DFT results

Task: estimate the HSE06 hybrid DFT result for Pd5SbGe in P4/mmm.
Answer: theoretical band gap 0.00 eV

Task: estimate the DFT (PBEsol) result for Al6P2AsSb3 in P3m1.
Answer: formation energy -0.25 eV per atom

Q: What does DFT (PBEsol) give for HfNb4 in R-3m (on the lattice of TiNb4)?
A: The density of states within about 0.2 eV of the Fermi level is 1.361 states/eV per atom.

Task: estimate the r2SCAN meta-GGA result for Mo6NbTa in P4/mmm (remark: without LO-TO splitting).
Answer: highest zone-center phonon 260 cm⁻¹

Task: estimate the rev-vdW-DF2 result for CsAg2RhF6 in R-3 (-0.8% uniaxial strain along [11-20]).
Answer: theoretical smallest direct gap 1.607 eV

Q: What does DFT (PBEsol) give for MgHgSnPbP4 in I-4?
A: The formation energy is -0.04 eV per atom.

Task: estimate the HSEsol result for Pt5Se6Te4 in P3m1 (+1.5% uniaxial strain along [11-20]).
Answer: theoretical band gap 0.00 eV

Q: What does HSE12 give for Pt2Si in I4/mmm (under biaxial strain of +2.4% in the (100) plane) (remark: without LO-TO splitting)?
A: The highest zone-center phonon is 326 cm⁻¹.

Q: What does rVV10 give for NiPTe in P3m1?
A: The lowest optical phonon at the zone centre (negative if imaginary) is 117.7 cm⁻¹.

Task: estimate the r2SCAN meta-GGA result for SnGaKS4 in I-4 (under biaxial strain of +1.5% in the (001) plane).
Answer: strain normal to the (001) plane -1.589 %

Task: estimate the DFT (PBEsol) result for AlSb in F-43m (+2.4% biaxial strain in the (110) plane).
Answer: theoretical band gap 0.83 eV
Measurements on unstrained AlSb (F-43m) find a band gap of 1.58 eV (indirect).

Task: estimate the PBEsol+DMFT result for PdPtNiHf in Pmmm (using the HfRhPtPd cell parameters).
Answer: theoretical band gap 0.00 eV

Q: What does r2SCAN meta-GGA give for Zr3As4 in I-43d?
A: The density is 6.993 g/cm³, the mean distance to the nearest neighbour is 2.788 Å, the lattice constant a is 8.166 Å and the mean distance from the As site to its 9 nearest neighbours is 2.910 Å.

Q: What does PET-OMat-S (machine-learned potential) give for PbCdSn2Se4 in C2/m (+3% biaxial strain in the (010) plane, other dimensions held)?
A: The energy relative to the unstrained cell is 14.37 meV/atom and the mean in-plane stress, positive in tension is 2.303 GPa.

Task: estimate the r2SCAN meta-GGA result for PdAu in P-6m2 (using the PtPd cell parameters).
Answer: density of states within about 0.2 eV of the Fermi level 0.519 states/eV per atom and mean Fermi velocity 6.312 10⁵ m/s

Q: What does r2SCAN meta-GGA give for PbSnSi in P3m1?
A: The volume is 31.7 Å³ per atom.

Task: estimate the r²SCAN-L result for AuSrSi in P63/mmc.
Answer: formation energy -0.62 eV per atom

Q: What does r2SCAN meta-GGA give for LaAgPt2In2 in Cccm (remark: without LO-TO splitting)?
A: The highest zone-center phonon is 218 cm⁻¹.

Task: estimate the HSE06 hybrid DFT result for Y4O in Pm-3m.
Answer: formation energy -1.06 eV per atom

Q: What does HSE06 hybrid DFT give for Heusler Co2MnSi in Fm-3m (under biaxial strain of +4.5% in the (110) plane)?
A: The theoretical band gap is 0.00 eV.
Experiment gives unstrained Co2MnSi (full-Heusler, Fm-3m) a band gap of 0 eV (metallic, no gap).

Q: What does PBEsol+DMFT give for Pt3Ru in I4/mmm?
A: The largest lasting moment of a d shell in the paramagnet is 0.342 μB, the largest instantaneous moment of a d shell is 1.632 μB and the mass enhancement of the quasiparticles is 1.154.

Task: estimate the PET-OMat-S (machine-learned potential) result for Ga2Li2Se3Te in C2 ((010) biaxial strain, ε∥ = +2%, ε⊥ = 0).
Answer: energy relative to the unstrained cell 4.704 meV/atom and mean in-plane stress, positive in tension 1.401 GPa

Q: What does PET-OMat-S (machine-learned potential) give for ZnNb3 in Pm-3n?
A: The lowest optical phonon at the zone centre (negative if imaginary) is 14.13 cm⁻¹.

Task: estimate the SevenNet-l3i5 (machine-learned potential) result for BaCaCdO3 in Cmcm.
Answer: formation energy -2.00 eV per atom